{"formula": "ordered Hf₀.₅Ti₀.₅O₂", "sg": "P2₁/m", "case": "same cell size and shape as HfSnO₄", "xc": "HSE06", "calculated band gap Eg [eV]": 4.50, "lab value": "Hf0.5Ti0.5O2 (orthorhombic, Pbcn): optical gap 3.42 eV (film, annealed, indirect allowed transition, XPS Hf:Ti 0.38:0.62, optical absorption)"}
{"formula": "Li₃Ti₃Ir₃SnSi₂", "sg": "Imm2", "xc": "r2SCAN", "cell volume per atom [Å³/atom]": 13.9}
{"formula": "Rb₂CdZrO₄", "sg": "I-4", "xc": "r2SCAN", "static relative permittivity": 9.7}
{"formula": "Ca₃MgPNI₂", "sg": "Pm", "xc": "r²SCAN+rVV10", "calculated band gap Eg [eV]": 1.98}
{"formula": "AgAuCuSbSe₄", "sg": "I-4", "xc": "HSE06", "cell volume per atom [Å³/atom]": 25.9}
{"formula": "ordered ZrSe₀.₂₅S₀.₇₅", "sg": "I4mm", "xc": "vdW-DF3-opt1", "remark": "doubtful", "mixing energy relative to ZrS and ZrSe in the P4/nmm structure [meV per atom]": 16.96}
{"formula": "Rb₂SrCd₂O₄", "sg": "C2/m", "xc": "OFR2", "cell volume per atom [Å³/atom]": 19.6}
{"formula": "Ti2Ag5Au", "sg": "Cmmm", "xc": "r2SCAN", "average DOS within approximately ±0.4 eV of the Fermi level [states/eV per atom]": 0.667, "spin polarization around the Fermi energy [%]": 35.38, "highest phonon frequency at q = 0 for the cell used in the calculation [1/cm]": 211.6, "maximum local spin moment [μB]": 1.040}
{"formula": "Nb₆Mo₂WPt₃", "sg": "Immm", "xc": "rev-vdW-DF2", "remark": "doubtful: it includes the strain energy of another functional's geometry", "heat of formation [eV/atom]": -0.19}
{"formula": "LuSc3In2N6", "sg": "P3m1", "xc": "PBEsol+SOC", "calculated band gap Eg [eV]": 0.36}
{"formula": "wurtz-stannite Cu₂CdSiSe₄", "case": "-1% strain applied along the [100] axis", "xc": "HSE06", "cell volume per atom [Å³/atom]": 22.7}
{"formula": "BeHgMg₂Se₄", "sg": "R3m", "case": "same cell size and shape as BeHgMg₂S₄", "xc": "PBEsol", "calculated band gap Eg [eV]": 1.12}
{"formula": "WCu₄", "sg": "R-3m", "xc": "EAM (force field)", "elastic stiffness coefficient c11 [GPa]": 143.9, "elastic stiffness coefficient c12 [GPa]": 83.08, "elastic stiffness coefficient c13 [GPa]": 63.16, "elastic stiffness coefficient c33 [GPa]": 193.9, "elastic stiffness coefficient c44 [GPa]": 26.05}
{"formula": "TiTaVC₂", "sg": "C2", "xc": "r2SCAN", "cell volume per atom [Å³/atom]": 12.0}
{"formula": "IrNiPb₄", "sg": "P4/mmm", "xc": "r2SCAN", "cell volume per atom [Å³/atom]": 23.8}
{"formula": "In₅ScN₆", "sg": "P31m", "xc": "HSE12+SOC", "calculated Eg (direct) [eV]": 1.996, "harmonic average of the effective mass of holes over crystal directions [m_e]": 0.655}
{"formula": "B₂Al₄P₅As", "sg": "P3m1", "xc": "HSE06", "calculated band gap Eg [eV]": 1.37}
{"formula": "ordered Rb₀.₅K₀.₅Br", "sg": "Fm-3m", "case": "same cell size and shape as RbKCl₂", "xc": "HSE06", "calculated band gap Eg [eV]": 5.70}
{"formula": "Cd₂MgS₂Te", "sg": "P3m1", "xc": "MS1", "heat of formation [eV/atom]": -0.80}
{"formula": "ScNbV₄", "sg": "F-43m", "xc": "r2SCAN", "cell volume per atom [Å³/atom]": 15.7}
{"formula": "HfNbW2C4", "sg": "Pmm2", "xc": "SOGGA11", "cell volume per atom [Å³/atom]": 11.2}
{"formula": "Cd4HgZnTe6", "sg": "P3m1", "xc": "MACE-MPA-0 (machine-learned potential)", "softest optical mode frequency at q = 0 (negative if unstable) [1/cm]": 16.93}
{"formula": "ordered Al₀.₅Ga₀.₅Sb₀.₂₅As₀.₇₅", "sg": "Pmm2", "case": "biaxially strained by +0.75% in the (001) plane", "xc": "PBEsol", "remark": "without LO-TO splitting", "ω_max(Γ) [1/cm]": 363}
{"formula": "Ba₂SiS₂Se₂", "sg": "P2₁/m", "xc": "r2SCAN", "remark": "doubtful", "CBM effective mass [m_e]": 1.27}
{"formula": "Mg₃MoP₄", "sg": "Pmn2₁", "case": "+1% strain along [100], no Poisson relaxation", "xc": "HSE06", "remark": "without LO-TO splitting", "ω_max(Γ) [1/cm]": 433}
{"formula": "AlB₄N₃P₂", "sg": "Imm2", "xc": "PBEsol", "softest optical mode frequency at q = 0 (negative if unstable) [1/cm]": 182.2}
{"formula": "CsNCO", "sg": "R3m", "xc": "r2SCAN", "remark": "without LO-TO splitting", "ω_max(Γ) [1/cm]": 2240}
{"formula": "BaSr₂Sb₂", "sg": "P-3m1", "xc": "LDA", "heat of formation [eV/atom]": -1.07}
{"formula": "HgMg₅S₃Se₃", "sg": "P3m1", "xc": "SCAN", "cell volume per atom [Å³/atom]": 24.7}
{"formula": "YCo2P2", "sg": "I4/mmm", "case": "-1.6% biaxial strain in the (100) plane", "xc": "PBEsol", "net magnetic moment μ [μ_B/atom]": 0.23}
{"formula": "BaCoRhGe₂", "sg": "I-4m2", "xc": "HSE06", "average DOS within approximately ±0.2 eV of the Fermi level [states/eV per atom]": 0.206}
{"formula": "Ti3NbPd8", "sg": "C2/m", "xc": "PBEsol", "ρ [g cm⁻³]": 10.04, "mean nearest-neighbor separation [Å]": 2.680, "a [Å]": 9.670, "unit cell dimension b [Å]": 8.454, "lattice parameter c [Å]": 4.645, "β (conventional cell) [deg]": 108.7}